Computed values

1. the reaction Ni(PF3)4* → Ni(PF3)3* + PF3* on Al/Ni-terminated NiAl(110) precovered with 11.0 H per nm², 1.64 nm² cell: harmonic transition-state theory on RPBE//rev-vdW-DF2 (remark: may be too fast, as any rise to the separated fragments isn't counted; the reactant is unbound in this method, so this means little) log10 k_f(200 °C) in s⁻¹ 0.3, log10 k_f(300 °C) in s⁻¹ 2.7, log10 k_f(400 °C) in s⁻¹ 4.4
2. surface reaction HCHO* → CH2* + O* over Ru(0001) at a Me-amd coverage of 3.1 per nm², 1.59 nm² cell, Me-amd: N,N'-dimethylacetamidinate: harmonic transition-state theory on optB88-vdW//rev-vdW-DF2 (remark: the same calculation in rev-vdW-DF2 missed its lab check on clean surfaces' barriers) log10 k_f(200 °C) in s⁻¹ 4.4, log10 k_f(300 °C) in s⁻¹ 5.9, log10 k_f(400 °C) in s⁻¹ 7.0, log10 of the reverse rate coefficient in s⁻¹ per surface site at 300 °C, for unit coverages of the reacting species -4.1
3. surface reaction N2H4(ads) → NH2NH(ads) + H(ads) on Rh(111) precovered with 1.9 ethylcyclopentadienyl groups per nm², 1.57 nm² cell: harmonic transition-state theory on r2SCAN+rVV10//rev-vdW-DF2 (remark: the same calculation in rev-vdW-DF2 missed its lab check on clean surfaces' barriers; the slab's lower magnetic state isn't used) log10 k_f(200 °C) in s⁻¹ 5.5, log10 k_f(300 °C) in s⁻¹ 6.6, log10 k_f(400 °C) in s⁻¹ 7.4, log10 of the reverse rate coefficient in s⁻¹ per surface site at 300 °C, for unit coverages of the reacting species 3.2
4. elementary step Ir(acac)3* → Ir(CH3C(O)CC(CH3)O)(acac)2* + H* on Ir(211) with 5.5 CH3 nm⁻² preadsorbed, 1.82 nm² cell, acac: acetylacetonate: harmonic transition-state theory on r2SCAN+rVV10//rev-vdW-DF2 (remark: the same calculation in rev-vdW-DF2 missed its lab check on clean surfaces' barriers; may be too fast, as any rise to the separated fragments isn't counted) log10 k_f(200 °C) in s⁻¹ 4.7, log10 k_f(300 °C) in s⁻¹ 6.2, log10 k_f(400 °C) in s⁻¹ 7.3
5. fragmentation of adsorbed SiH3CH3 into adsorbed SiH2CH3 and one hydrogen adatom on the Si-terminated (111) face of C54 TiSi2 precovered with bromine at an areal density of 8.8 atoms/nm², 1.36 nm² cell: harmonic transition-state theory on rev-vdW-DF2 (remark: this method missed its lab check on clean surfaces' barriers; the surface itself rearranges; an adsorbed state may be short-lived; the layer has a lower arrangement that the search missed; the search may have missed a lower arrangement of the layer; may include a further rebuilding of the surface; the layer is metastable) log10 k_f(200 °C) in s⁻¹ 1.1, log10 k_f(300 °C) in s⁻¹ 2.7, log10 k_f(400 °C) in s⁻¹ 3.9
6. surface step SiH3N(CH3)2* → N(CH3)2* + SiH3* on Si-terminated tetragonal MoSi2(112) with a preadsorbed CO coverage of 8.1 nm⁻², 1.24 nm² cell: harmonic transition-state theory on RPBE//rev-vdW-DF2 (remark: the surface itself rearranges; the layer rearranges into a lower form than its reference; the layer has a lower arrangement that the search missed; counts from the reactant's rearranged layer; the top may be too high, as its layer is in a higher form than the reactant's; may include a further rebuilding of the surface; may be too fast, as any rise to the separated fragments isn't counted; the reactant is unbound in this method, so this means little) log10 k_f(200 °C) in s⁻¹ -28.3, log10 k_f(300 °C) in s⁻¹ -21.6, log10 k_f(400 °C) in s⁻¹ -16.8
7. reaction PtCl2(CO)2* → PtCl2(CO)* + CO* on Si-terminated PtSi(011) (axes b < a < c) precovered with 5.7 Cl per nm², 1.58 nm² cell: harmonic transition-state theory on r2SCAN+rVV10//rev-vdW-DF2 (remark: the same calculation in rev-vdW-DF2 missed its lab check on clean surfaces' barriers; the saddle has no imaginary mode on a rigid slab; the surface itself rearranges; the layer rearranges into a higher form than its reference, and a lower one may exist; may be too fast, as any rise to the separated fragments isn't counted) log10 k_f(200 °C) in s⁻¹ -1.6, log10 k_f(300 °C) in s⁻¹ 0.7, log10 k_f(400 °C) in s⁻¹ 2.3, log10 γ (reaction probability per gas-phase collision with the surface, no blocking by the layer, 300 °C) -12.2
8. the reaction AlFI2* → AlFI* + I* on Al-terminated Ni2Al3(10-11): harmonic transition-state theory on optB88-vdW//rev-vdW-DF2 (remark: the same calculation in rev-vdW-DF2 missed its lab check on barriers) log10 k_f(200 °C) in s⁻¹ 8.5, log10 k_f(300 °C) in s⁻¹ 9.1, log10 k_f(400 °C) in s⁻¹ 9.6, log10 of the reverse rate coefficient in s⁻¹ per surface site at 300 °C, for unit coverages of the reacting species 8.3, log₁₀ of the surface reaction probability per collision from the gas phase at 300 °C 0.0
9. the reaction Ru(chd)(CO)2* → Ru(CO)2* + chd* on Al/Ru-terminated RuAl(110), chd: 1,3-cyclohexadiene: harmonic transition-state theory on r2SCAN+rVV10//rev-vdW-DF2 (remark: the same calculation in rev-vdW-DF2 missed its lab check on barriers; DFT didn't follow the whole path; the slab's lower magnetic state isn't used) log10 k_f(200 °C) in s⁻¹ 2.0, log10 k_f(300 °C) in s⁻¹ 4.0, log10 k_f(400 °C) in s⁻¹ 5.4, log10 of the reverse rate coefficient in s⁻¹ per surface site at 300 °C, for unit coverages of the reacting species 3.4
10. reaction Co(acac)2* → Co(acac)* + acac* on Si-terminated CoSi2(111) precovered with 5.4 Cl per nm², 1.49 nm² cell, acac: acetylacetonate: harmonic transition-state theory on rev-vdW-DF2 (remark: this method missed its lab check on clean surfaces' barriers; a lower path may have been missed; DFT didn't follow the whole path; may be too fast, as any rise to the separated fragments isn't counted) log10 k_f(200 °C) in s⁻¹ 10.1, log10 k_f(300 °C) in s⁻¹ 10.7, log10 k_f(400 °C) in s⁻¹ 11.2, log10 γ (reaction probability per gas-phase collision with the surface, no blocking by the layer, 300 °C) 0.0
11. the reaction Cu(hfac)(cod)* → Cu(cod)* + hfac* on Al-terminated θ-CuAl2(001) precovered with 1.6 CH3CH(CH2)CH3 per nm², 1.83 nm² cell, cod: 1,5-cyclooctadiene, hfac: hexafluoroacetylacetonate: harmonic transition-state theory on RPBE//rev-vdW-DF2 (remark: the surface itself rearranges; an adsorbed state may be short-lived; it may split as it lands; the layer has a lower arrangement that the search missed; the layer rearranges into a lower form than its reference; no saddle was found on the path; may be too fast, as any rise to the separated fragments isn't counted) log10 k_f(200 °C) in s⁻¹ 13.0, log10 k_f(300 °C) in s⁻¹ 13.1, log10 k_f(400 °C) in s⁻¹ 13.1
12. elementary step MoBr4* + SiH3* → MoBr3* + SiH3Br* on Si-terminated Mo5Si3(110): harmonic transition-state theory on r2SCAN+rVV10//rev-vdW-DF2 (remark: the same calculation in rev-vdW-DF2 missed its lab check on barriers; close to its periodic image, so may depend on the cell's size) log10 k_fwd (s⁻¹ per site, unit coverages) at 200 °C 0.2, log10 k_fwd (s⁻¹ per site, unit coverages) at 300 °C 2.4, log10 k_fwd (s⁻¹ per site, unit coverages) at 400 °C 3.9, log10 of the reverse rate coefficient in s⁻¹ per surface site at 300 °C, for unit coverages of the reacting species -8.8
13. bond scission in CH2* yielding CH* + H* on Si-terminated TaSi2(10-12) after adsorption of an additional 15.7 Si atoms nm⁻², 1.53 nm² cell: harmonic transition-state theory on RPBE//rev-vdW-DF2 (remark: the layer has a lower arrangement that the search missed; the barrier may be too high, as the path starts above the reactants' lowest state; the surface itself rearranges; the layer is metastable; only an estimate, as no saddle converged) log10 k_f(200 °C) in s⁻¹ -5.3, log10 k_f(300 °C) in s⁻¹ -2.1, log10 k_f(400 °C) in s⁻¹ 0.2
14. the reaction (CH3)2NNH2* → N(CH3)2* + NH2* on Mo(110) precovered with 8.0 Cl per nm², 1.12 nm² cell: harmonic transition-state theory on r2SCAN+rVV10//rev-vdW-DF2 (remark: the same calculation in rev-vdW-DF2 missed its lab check on clean surfaces' barriers; the layer rearranges into a higher form than its reference, and a lower one may exist; the barrier may be too high, as the path starts above the reactants' lowest state; may be too fast, as any rise to the separated fragments isn't counted) log10 k_f(200 °C) in s⁻¹ 4.6, log10 k_f(300 °C) in s⁻¹ 6.0, log10 k_f(400 °C) in s⁻¹ 6.9
15. reaction Al(N(CH3)2)2(EtCp)* → Al(N(CH3)2)(EtCp)* + N(CH3)2* on Al/Co-terminated CoAl(110): harmonic transition-state theory on r2SCAN+rVV10//rev-vdW-DF2 (remark: the same calculation in rev-vdW-DF2 missed its lab check on barriers; an adsorbate's ring lies on the surface, and has nearly left its metal; the slab's lower magnetic state isn't used) log10 k_f(200 °C) in s⁻¹ 2.2, log10 k_f(300 °C) in s⁻¹ 4.0, log10 k_f(400 °C) in s⁻¹ 5.2, log10 of the reverse rate coefficient in s⁻¹ per surface site at 300 °C, for unit coverages of the reacting species 2.4
16. reaction Ni(CH2CHCH2)(Cp)* + H* → Ni(Cp)* + CH3CHCH2* on Ni/Si-terminated NiSi(010) (axes b < a < c): harmonic transition-state theory on optB88-vdW//rev-vdW-DF2 (remark: the same calculation in rev-vdW-DF2 missed its lab check on barriers; a lower path, on which other bonds change too, may exist; the barrier may be far too high, as the path may not begin at the reactant's lowest pose; only an estimate, as no saddle converged) log10 k_fwd (s⁻¹ per site, unit coverages) at 200 °C 2.2, log10 k_fwd (s⁻¹ per site, unit coverages) at 300 °C 4.2, log10 k_fwd (s⁻¹ per site, unit coverages) at 400 °C 5.6, log10 of the reverse rate coefficient in s⁻¹ per surface site at 300 °C, for unit coverages of the reacting species -10.0